## monoclinic AlGa₃InP₅ in Cm
GFN1-xTB (tight binding) results
volume: 22.7 Å3/atom

## InGa7As8 in R3m
PBEsol results
E_form: -0.29 eV per atom

## chalcopyrite AlAgS₂ in I4̄2d
r²SCAN results
density ρ: 3.903 g cm⁻³
nearest-neighbor distance averaged over all atoms: 2.333 angstrom
cell parameter a: 5.723 angstrom
c: 10.34 angstrom
average distance from S to its 4 nearest neighbors: 2.410 angstrom
observed: density = 3.94 g/cm³ (chalcopyrite), a = 5.707, c = 10.28 Å (chalcopyrite, 298 K)

## monoclinic Co₂P₂SeS in P2₁
PET-OMat-S+D3(BJ) (machine-learned potential) results
polycrystalline transverse sound velocity: 4.490 km/s
Debye temperature from elastic constants: 621.0 K

## tetragonal PtWZr₆ in I4/mmm, -0.8% [110] uniaxial strain
r²SCAN results
cell parameter a: 4.696 angstrom
c: 15.01 angstrom
density ρ: 9.294 g cm⁻³
nearest-neighbor distance averaged over all atoms: 2.925 angstrom
shortest center-to-vertex distance in the Zr coordination polyhedron: 2.875 angstrom
largest Zr–ligand distance in the first coordination shell: 3.861 angstrom

## Sn3TeS3Se2 in P3m1
HSE06+D3(BJ) results
calculated E_gap: 0.00 eV

## monoclinic SrO₂ in C2/c, -2.25% (001) biaxial strain, out-of-plane dimension fixed
r²SCAN results
E(ε) − E(0): 10.05 meV atom⁻¹
mean in-plane stress (negative in compression): -4.563 GPa

## NbGa in Cmmm
r²SCAN results
density ρ: 8.191 g cm⁻³
nearest-neighbor distance averaged over all atoms: 2.766 angstrom
cell parameter a: 3.640 angstrom
length of lattice vector b: 4.349 angstrom
c: 4.166 angstrom
mean distance between the gallium site and the 12 closest atoms: 2.871 angstrom

## rhombohedral V₃TiO₆ in R3
MACE-MPA-0 (machine-learned potential) results
bulk modulus B_0: 192 GPa

## tetragonal AgIr₂Mg₃ in P4/mmm
SevenNet-0 (machine-learned potential) results
volume: 16.2 Å3/atom

## tetragonal ScAsTe in P4/nmm
r²SCAN results
remark: without LO-TO splitting
highest-frequency Γ mode without LO–TO splitting: 218 cm-1

## orthorhombic Zn₂HgSeTe₂ in Imm2, -0.5% [010] uniaxial strain
HSE06 results
calculated E_gap: 1.08 eV